When Al on Hf's site next to Nb on Hf's site in monoclinic HfO2 (space group P21/c) (charge +1, spin 1/2, about C1 symmetry, nucleus: O with 3 Hf at 2.03 to 2.16 Å, 2.94 Å from the atom with the most spin) is calculated with r2SCAN on HSE06 geometries (remark: a lower, rearranged state exists; in a test radical the isotropic part was over 25% off the all-electron value), the ¹⁷O hyperfine coupling (A$_{xx}$ + A$_{yy}$ + A$_{zz}$)/3 is -4.88 MHz and the A$_{dip}$(¹⁷O) (A∥ = A$_{iso}$ + 2A_dip) is -5.16 MHz.
We ran r2SCAN on HSE06 geometries on a vacancy–germanium defect pair (V$_{Y}$–Ge$_{Y}$) in cubic yttrium oxide (space group Ia$\bar{3}$) (charge -1, spin 1/2, on the Y site with 6 O at a mean 2.28 Å and the Y site with 6 O at a mean 2.28 Å, about C1 symmetry, nucleus: O with 1 Ge at 1.81 Å and 3 Y at 2.49 to 2.67 Å, 2.68 Å from the atom with the most spin) (remark: this charge is never the stable one; in a test radical the isotropic part was over 25% off the all-electron value) and found that its ¹⁷O hyperfine coupling (A$_{xx}$ + A$_{yy}$ + A$_{zz}$)/3 is -14.8 MHz and its A$_{dip}$(¹⁷O) (A∥ = A$_{iso}$ + 2A_dip) is -13.3 MHz.
When a vacancy–lanthanum defect pair (V$_{O}$–La$_{Al}$) in corundum (alumina) (charge +1, spin 1/2, about C1 symmetry, nucleus: O with 4 Al at 1.92 to 2.00 Å, 4.25 Å from the atom with the most spin) is calculated with PBEsol on HSE06 geometries, the ¹⁷O hyperfine coupling (A$_{xx}$ + A$_{yy}$ + A$_{zz}$)/3 is -18.4 MHz, the A$_{dip}$(¹⁷O) (A∥ = A$_{iso}$ + 2A_dip) is -2.79 MHz, the ¹⁷O C$_{Q}$ is 2.76 MHz and the local spin population from Voronoi analysis is 0.024 electrons.
We ran PBEsol on HSE06 geometries on a titanium–fluorine defect pair (Ti$_{Hf}$–F$_{O}$) in ordered Hf$_{0.5}$Zr$_{0.5}$O$_{2}$ (space group Pc) (polar orthorhombic phase, Hf and Zr in alternate (001) planes, charge +2, spin 1/2, on the O site with 1 Hf and 2 Zr at a mean 2.11 Å, about C1 symmetry, nucleus: O with 1 Ti at 2.10 Å, 1 Hf at 2.16 Å, 1 O at 2.22 Å and 1 Zr at 2.36 Å, with the most spin) and found that its ¹⁷O hyperfine coupling (A$_{xx}$ + A$_{yy}$ + A$_{zz}$)/3 is -39.8 MHz, its A$_{dip}$(¹⁷O) (A∥ = A$_{iso}$ + 2A_dip) is -74.5 MHz, its ¹⁷O C$_{Q}$ is -6.33 MHz and its local spin population from Voronoi analysis is 0.489 electrons.